{"compound": "polar orthorhombic (Pca21) Hf0.5Zr0.5O2 with Ti on 6.25% of the cation sites", "system": "(001) film at -3% biaxial strain, one quasi-random Hf15Zr15Ti2O64 cell, uniform polarization reversal through the tetragonal structure", "method": "r²SCAN+rVV10", "remark": "not checked against measurements", "switching barrier [meV per formula unit]": 75.7, "energy of the reversed state relative to the start, with the dopants left in place [meV per formula unit]": 2.9, "spontaneous polarization (half the charge switched along c) [μC/cm²]": 65.3}
{"compound": "wurtzite GaN alloyed with Zn at 4.17% of the metal sites and O at 4.17% of the non-metal sites", "system": "stress-free, single Ga46Zn2N46O2 special quasirandom structure, collective polarization reversal through the hexagonal-BN-like intermediate", "method": "DFT (r2SCAN)", "remark": "not checked against measurements", "switching barrier [meV per formula unit]": 468.1, "energy of the reversed state relative to the start, with the dopants left in place [meV per formula unit]": -0.1}
{"compound": "Al,Sc-codoped polar orthorhombic (Pca2_1) HfO2 with Al on 3.12% and Sc on 3.12% of the cation sites and compensating vacancies on 1.56% of the O sites", "system": "fully relaxed, one Hf30AlScO63 SQS, uniform switching through the tetragonal P4_2/nmc structure", "method": "r²SCAN+rVV10", "remark": "not checked against measurements", "switching barrier [meV per formula unit]": 67.4, "energy of the reversed state relative to the start, with the dopants left in place [meV per formula unit]": 19.0, "spontaneous polarization (half the charge switched along c) [μC/cm²]": 49.5}
{"compound": "wz-AlN with a cation-site Ga concentration of 83.3%", "system": "unstressed, one Ga40Al8N48 SQS, +P to −P along the lowest unconstrained path located, 48 f.u. switched", "method": "HSE06 on r²SCAN+rVV10 geometries", "remark": "not checked against measurements", "switching barrier [meV per formula unit]": 108.4}
{"compound": "polar orthorhombic Hf0.5Zr0.5O2 (space group 29) with cation-site Ca at 3.12% and compensating O vacancies on 1.56% of the O sublattice", "system": "ε = +1% (biaxial), (001) film, Zr16Hf15CaO63 SQS supercell, uniform P reversal, oxygen moving across the cation planes via a Pbcm structure", "method": "DFT (LDA)", "remark": "not checked against measurements", "switching barrier [meV per formula unit]": 148.4, "energy of the reversed state relative to the start, with the dopants left in place [meV per formula unit]": 0.5, "spontaneous polarization (half the charge switched along c) [μC/cm²]": 66.0}
{"compound": "V-doped polar orthorhombic (Pca2_1) HfO2 with V on 12.5% of the cation sites and compensating vacancies on 3.12% of the cation sites", "system": "fully relaxed, one Hf27V4O64 SQS, uniform switching through the tetragonal P4_2/nmc structure", "method": "r²SCAN+rVV10", "remark": "not checked against measurements; the tetragonal structure is distorted", "switching barrier [meV per formula unit]": 92.6, "energy of the reversed state relative to the start, with the dopants left in place [meV per formula unit]": 49.1, "spontaneous polarization (half the charge switched along c) [μC/cm²]": 40.0}
{"compound": "polar orthorhombic (Pca21) ZrO2 with Ge on 6.25% of the cation sites", "system": "(001) film at -2% biaxial strain, one quasi-random Zr30Ge2O64 cell, uniform polarization reversal through the tetragonal structure", "method": "DFT (r2SCAN)", "remark": "not checked against measurements", "switching barrier [meV per formula unit]": 26.2, "energy of the reversed state relative to the start, with the dopants left in place [meV per formula unit]": 10.6, "spontaneous polarization (half the charge switched along c) [μC/cm²]": 49.4}
{"compound": "Li-V co-doped wurtzite AlN with 4.17% Li and 4.17% V on the cation sites", "system": "unstressed, one Al44Li2V2N48 SQS, +P to −P along the lowest unconstrained path located, 48 f.u. switched", "method": "DFT-PBEsol", "remark": "not checked against measurements", "switching barrier [meV per formula unit]": 81.5}
{"compound": "polar orthorhombic ZrO2 (space group 29) with cation-site Y at 6.25% and compensating O vacancies on 1.56% of the O sublattice", "system": "ε = 0% (biaxial), (111) film, Zr30Y2O63 SQS supercell, uniform P reversal, oxygen moving across the cation planes via a Pbcm structure", "method": "DFT-PBEsol", "remark": "not checked against measurements", "switching barrier [meV per formula unit]": 137.4, "energy of the reversed state relative to the start, with the dopants left in place [meV per formula unit]": 2.4, "spontaneous polarization (half the charge switched along c) [μC/cm²]": 66.4}
{"compound": "wz-AlN with a cation-site Ga concentration of 66.7%", "system": "stress-free, single Ga32Al16N48 special quasirandom structure, collective polarization reversal through the hexagonal-BN-like intermediate", "method": "DFT (r2SCAN)", "remark": "not checked against measurements", "switching barrier [meV per formula unit]": 441.9, "energy of the reversed state relative to the start, with the dopants left in place [meV per formula unit]": 0.1}
{"compound": "polar orthorhombic (Pca21) Hf0.5Zr0.5O2 with Ga on 3.12% of the cation sites, Sc on 3.12% of the cation sites and compensating vacancies on 1.56% of the O sites", "system": "stress-free, one quasi-random Hf15Zr15GaScO63 cell, lowest unconstrained path found for polarization reversal in 32 formula units", "method": "DFT (r2SCAN)", "remark": "not checked against measurements", "switching barrier [meV per formula unit]": 42.5}
{"compound": "wurtzite AlN with Y on 8.33% of the cation sites, with the dopants confined to every second basal plane", "system": "stress-free, Al44Y4N48 cell, uniform polarization reversal through the layered hexagonal structure", "method": "HSE06 on r²SCAN+rVV10 geometries", "remark": "not checked against measurements", "switching barrier [meV per formula unit]": 247.4}
{"compound": "polar orthorhombic ZrO2 (space group 29) with cation-site Ba at 3.12% and compensating O vacancies on 1.56% of the O sublattice", "system": "ε = -1% (biaxial), (111) film, Zr31BaO63 SQS supercell, uniform P reversal, spacer and polar layers trading places", "method": "r²SCAN+rVV10", "remark": "not checked against measurements", "switching barrier [meV per formula unit]": 53.8, "energy of the reversed state relative to the start, with the dopants left in place [meV per formula unit]": 36.6, "spontaneous polarization (half the charge switched along c) [μC/cm²]": 50.4, "spontaneous polarization (normal to the film) [μC/cm²]": 29.7}
{"compound": "polar orthorhombic (Pca21) HfO2 with Ce on 6.25% of the cation sites", "system": "ε = +2% (biaxial), (001) film, Hf30Ce2O64 SQS supercell, uniform P reversal, spacer and polar layers trading places", "method": "r²SCAN+rVV10", "remark": "not checked against measurements; the path passes a structure below both polar states", "switching barrier [meV per formula unit]": 18.6}
{"compound": "cation-codoped polar orthorhombic ZrO2 containing La (6.25% of cation sites) and Nb (6.25% of cation sites)", "system": "fully relaxed, one Zr28La2Nb2O64 SQS, uniform switching through the tetragonal P4_2/nmc structure", "method": "DFT (LDA)", "remark": "not checked against measurements; probably an upper bound", "switching barrier [meV per formula unit]": 22.6}
{"compound": "polar orthorhombic HfO2 (space group 29) with cation-site Mg at 3.12% and compensating O vacancies on 1.56% of the O sublattice", "system": "ε = +3% (biaxial), (111) film, Hf31MgO63 SQS supercell, uniform P reversal, spacer and polar layers trading places", "method": "DFT (r2SCAN)", "remark": "not checked against measurements; another path to the same state is lower", "switching barrier [meV per formula unit]": 25.9}
{"compound": "wurtzite AlN with In on 33.3% of the cation sites", "system": "stress-free, one quasi-random Al32In16N48 cell, lowest unconstrained path found for polarization reversal in 48 formula units", "method": "DFT (r2SCAN)", "remark": "not checked against measurements", "switching barrier [meV per formula unit]": 89.0}
{"compound": "wz-Zn0.67Mg0.33O with a cation-site Be concentration of 8.33%", "system": "stress-free, single Zn28Mg16Be4O48 special quasirandom structure, collective polarization reversal through the hexagonal-BN-like intermediate", "method": "r²SCAN+rVV10", "remark": "not checked against measurements", "switching barrier [meV per formula unit]": 73.6, "energy of the reversed state relative to the start, with the dopants left in place [meV per formula unit]": -1.2, "spontaneous polarization (half the charge switched along c) [μC/cm²]": 84.4}
{"compound": "polar orthorhombic (Pca21) HfO2 with Ti on 9.38% of the cation sites", "system": "stress-free, one Hf29Ti3O64 SQS, homogeneous ferroelectric reversal, oxygen shifting across the cation planes via the Pbcm phase", "method": "DFT (r2SCAN)", "remark": "not checked against measurements", "switching barrier [meV per formula unit]": 161.2, "energy of the reversed state relative to the start, with the dopants left in place [meV per formula unit]": 0.2, "spontaneous polarization (half the charge switched along c) [μC/cm²]": 73.8}
{"compound": "wurtzite Al0.75Sc0.25N with Zn on 2.08% of the cation sites and Si on 2.08% of the cation sites", "system": "stress-free, one quasi-random Al34Sc12SiZnN48 cell, uniform polarization reversal through the layered hexagonal structure", "method": "r²SCAN+rVV10", "remark": "not checked against measurements", "switching barrier [meV per formula unit]": 127.4, "energy of the reversed state relative to the start, with the dopants left in place [meV per formula unit]": 7.5, "spontaneous polarization (half the charge switched along c) [μC/cm²]": 118.2}
{"compound": "polar orthorhombic (Pca21) ZrO2 with Ga on 3.12% of the cation sites and Nb on 3.12% of the cation sites", "system": "stress-free, one quasi-random Zr30GaNbO64 cell, uniform polarization reversal through the tetragonal structure", "method": "DFT (r2SCAN)", "remark": "not checked against measurements", "switching barrier [meV per formula unit]": 25.2, "energy of the reversed state relative to the start, with the dopants left in place [meV per formula unit]": 0.0, "spontaneous polarization (half the charge switched along c) [μC/cm²]": 48.8}
{"compound": "Mg-Nb co-doped wurtzite GaN with 8.33% Mg and 4.17% Nb on the cation sites", "system": "unstressed, one Ga42Mg4Nb2N48 SQS, +P to −P along the lowest unconstrained path located, 48 f.u. switched", "method": "DFT-PBEsol", "remark": "not checked against measurements", "switching barrier [meV per formula unit]": 104.2}
{"compound": "polar orthorhombic (Pca21) HfO2 with Al on 3.12% of the cation sites and Ta on 3.12% of the cation sites", "system": "stress-free, one quasi-random Hf30AlTaO64 cell, lowest unconstrained path found for polarization reversal in 32 formula units", "method": "DFT (r2SCAN)", "remark": "not checked against measurements", "switching barrier [meV per formula unit]": 58.6}
{"compound": "ferroelectric orthorhombic (Pca2_1) ZrO2 with 6.25% uncompensated oxygen vacancies (per O site)", "system": "zero stress, Zr32O60 supercell, homogeneous polarization switching via the tetragonal phase", "method": "r²SCAN+rVV10", "remark": "not checked against measurements; probably an upper bound", "switching barrier [meV per formula unit]": 43.0}
{"compound": "polar orthorhombic ZrO2 (space group 29) with cation-site Al at 6.25% and compensating O vacancies on 1.56% of the O sublattice", "system": "unstressed, one Zr30Al2O63 SQS, +P to −P along the lowest unconstrained path located, 32 f.u. switched", "method": "DFT (r2SCAN)", "remark": "not checked against measurements", "switching barrier [meV per formula unit]": 22.1}
{"compound": "Gd,Si-codoped polar orthorhombic (Pca2_1) ZrO2 with Gd on 6.25% and Si on 3.12% of the cation sites and compensating vacancies on 1.56% of the O sites", "system": "stress-free, one Zr29Gd2SiO63 SQS, homogeneous ferroelectric reversal, oxygen shifting across the cation planes via the Pbcm phase", "method": "DFT (r2SCAN)", "remark": "not checked against measurements", "switching barrier [meV per formula unit]": 134.5, "energy of the reversed state relative to the start, with the dopants left in place [meV per formula unit]": 10.7, "spontaneous polarization (half the charge switched along c) [μC/cm²]": 72.4}
{"compound": "Si-doped polar orthorhombic (Pca2_1) Hf0.5Zr0.5O2 with Si on 6.25% of the cation sites and uncompensated vacancies on 3.12% of the O sites", "system": "stress-free, one Hf15Zr15Si2O62 SQS, homogeneous ferroelectric reversal, oxygen shifting across the cation planes via the Pbcm phase", "method": "DFT-PBEsol", "remark": "not checked against measurements; the polar phase is strongly distorted", "switching barrier [meV per formula unit]": 184.2, "energy of the reversed state relative to the start, with the dopants left in place [meV per formula unit]": 30.3, "spontaneous polarization (half the charge switched along c) [μC/cm²]": 77.2}
{"compound": "wz-Al0.67Sc0.33N with a cation-site Lu concentration of 16.7%", "system": "stress-free, single Al24Sc16Lu8N48 special quasirandom structure, collective polarization reversal through the hexagonal-BN-like intermediate", "method": "HSE06 on r²SCAN+rVV10 geometries", "remark": "not checked against measurements", "switching barrier [meV per formula unit]": 67.0}
{"compound": "polar orthorhombic (Pca21) HfO2", "system": "(001) film at -1% in-plane biaxial strain, single-domain switching via the tetragonal structure", "method": "RPA@r²SCAN on r²SCAN+rVV10 geometries", "remark": "not checked against measurements", "switching barrier [meV per formula unit]": 86.8}
{"compound": "polar orthorhombic (Pca21) ZrO2 with Si on 6.25% of the cation sites", "system": "(111) film at -1% biaxial strain, one quasi-random Zr30Si2O64 cell, lowest unconstrained path found for polarization reversal in 32 formula units", "method": "DFT (LDA)", "remark": "not checked against measurements; the path passes a structure below both polar states", "switching barrier [meV per formula unit]": 0.9}
{"compound": "polar orthorhombic ZrO2 (space group 29) with cation-site Zn at 6.25% and compensating O vacancies on 3.12% of the O sublattice", "system": "fully relaxed, one Zr30Zn2O62 SQS, uniform switching through the tetragonal P4_2/nmc structure", "method": "HSE06 on r²SCAN+rVV10 geometries", "remark": "not checked against measurements", "switching barrier [meV per formula unit]": 14.8}
{"compound": "cation-codoped polar orthorhombic ZrO2 containing Lu (6.25% of cation sites) and Nb (6.25% of cation sites)", "system": "stress-free, one Zr28Lu2Nb2O64 SQS, homogeneous ferroelectric reversal, oxygen shifting across the cation planes via the Pbcm phase", "method": "DFT (LDA)", "remark": "not checked against measurements", "switching barrier [meV per formula unit]": 127.2, "energy of the reversed state relative to the start, with the dopants left in place [meV per formula unit]": 0.2, "spontaneous polarization (half the charge switched along c) [μC/cm²]": 65.9}